DFT results

Crystal; Symmetry; Case; Functional; DOS within ~0.2 eV of E_F [states/eV per atom]
MoPd12; Im-3; (001) surface, 11.0 Å film; r2SCAN+SOC; 0.966